Calculated properties

TaMo2 (Fd-3m); PET-MAD-S 1.6 (machine-learned potential); bulk modulus K: 219 GPa
CoAuNi (I4mm); EAM (force field); bulk modulus K: 151 GPa
ordered Cd0.8Hg0.2S0.6Te0.4 (R3m); PET-OMat-S (machine-learned potential); bulk modulus K: 42 GPa
ZrPdGe (P63mc); PET-MAD-S 1.6 (machine-learned potential); bulk modulus K: 139 GPa
InGa5NPAs4 (Pmm2); PBEsol; bulk modulus K: 79 GPa
ordered Zr2Se0.5S0.5 (C2/m); PET-MAD-S 1.6 (machine-learned potential); bulk modulus K: 106 GPa
BaRaCaSO6 (F-43m); PBEsol; bulk modulus K: 129 GPa
BaCuSb (P-6m2); LDA; bulk modulus K: 56 GPa
CsScS2 (R-3m); PBEsol; bulk modulus K: 51 GPa
ZrPt4Sn (F-43m); LDA; bulk modulus K: 227 GPa
MgCd5HfO8 (Immm); PBEsol; bulk modulus K: 126 GPa
Ge3Al5 (Cmmm); PET-OMAD-S (machine-learned potential); bulk modulus K: 71 GPa
SrRuGa3 (I4mm); PBEsol; bulk modulus K: 69 GPa
Pb2Zn2BiSbF2 (P4mm); PBEsol; bulk modulus K: 53 GPa
Rh2Ni3 (I4/mmm); PET-OMat-S (machine-learned potential); bulk modulus K: 210 GPa
Ba2Sr2Bi2O (I4/mmm); HSE12+SOC; bulk modulus K: 37 GPa
CuSiS3 (C2/m); rVV10; bulk modulus K: 29 GPa
K2CdBr2Cl2 (C2/m); PBEsol; bulk modulus K: 19 GPa
InGa2NSb2 (Cm); PBEsol; bulk modulus K: 64 GPa
AgMg2InO4 (I-42m); PBEsol; bulk modulus K: 110 GPa
Ba2CaCdC4O12 (Pm); SevenNet-l3i5+D3(BJ) (machine-learned potential) (remark: doubtful: the cell is unstable against strain in DFT); bulk modulus K: 61 GPa
MgPb4Se4S (Immm); r2SCAN; bulk modulus K: 53 GPa
Ag8SF6 (R-3); SG4; bulk modulus K: 71 GPa
In2Ga3As4P (Cm); PBEsol; bulk modulus K: 65 GPa